{"compound": "Ga4BAs5", "space_group": "R3m, #160", "method": "WC", "calculated gap between the highest occupied and lowest unoccupied levels [eV]": 0.100}
{"compound": "W2MoSe2Te4", "space_group": "P-6m2, #187", "system": "neutral W antisite on the Te site (W_Te) (site 2 of 2), 36-atom simulation cell", "method": "hybrid DFT (HSE06)", "calculated gap between the highest occupied and lowest unoccupied levels [eV]": 0.000}